the reaction Rh(CH2CHCH2)3* + O* → Rh(CH2CHCH2)2(CH2CHCH)* + OH* on Rh(111) was studied in harmonic transition-state theory on RPBE//rev-vdW-DF2 (remark: a lower path, on which other bonds change too, may exist; the barrier may be far too high, as the path may not begin at the reactant's lowest pose), where its log10 of the forward rate coefficient in s⁻¹ per surface site at 200 °C, for unit coverages of the reactants equals 6.1, its log10 of the forward rate coefficient in s⁻¹ per surface site at 300 °C, for unit coverages of the reactants equals 7.4 and its log10 of the forward rate coefficient in s⁻¹ per surface site at 400 °C, for unit coverages of the reactants equals 8.3. the reaction Ir(CH2CHCH2)(CO)3* → Ir(CH2CHCH2)(CO)2* + CO* on Ir(100) was studied in harmonic transition-state theory on r2SCAN+rVV10//rev-vdW-DF2 (remark: the same calculation in rev-vdW-DF2 missed its lab check on barriers; it probably has a faster way to split), where its log10(k_f/s⁻¹) at 200 °C equals 12.5, its log10(k_f/s⁻¹) at 300 °C equals 12.6, its log10(k_f/s⁻¹) at 400 °C equals 12.7, its log10 k_b (s⁻¹ per site, unit coverages) at 300 °C equals 7.3 and its log10 of the reactive uptake coefficient per gas-surface collision at T = 300 °C equals 0.0. Al(C2H5)3_ad → Al(C2H5)2_ad + C2H5_ad on F-precovered RuAl(100) (Al-term., 11.2 F_ad/nm²) (A = 1.07 nm²) was studied in harmonic transition-state theory on r2SCAN+rVV10//rev-vdW-DF2 (remark: the same calculation in rev-vdW-DF2 missed its lab check on clean surfaces' barriers; the layer rearranges into a higher form than its reference, and a lower one may exist; it may split as it lands; may be too fast, as any rise to the separated fragments isn't counted), where its log10(k_f/s⁻¹) at 200 °C equals 11.5, its log10(k_f/s⁻¹) at 300 °C equals 11.8 and its log10(k_f/s⁻¹) at 400 °C equals 12.0. Within harmonic transition-state theory on r2SCAN+rVV10//rev-vdW-DF2, AlH(CH3)2I* → Al(CH3)2I* + H* on η2-CuAl(001) (Al/Cu-terminated, axis convention b < c < a) (remark: the same calculation in rev-vdW-DF2 missed its lab check on barriers; the barrier may be too low, as DFT didn't follow the whole path) is found to have a log10(k_f/s⁻¹) at 200 °C of 5.6, a log10(k_f/s⁻¹) at 300 °C of 6.7, a log10(k_f/s⁻¹) at 400 °C of 7.5 and a log10 k_b (s⁻¹ per site, unit coverages) at 300 °C of 7.0.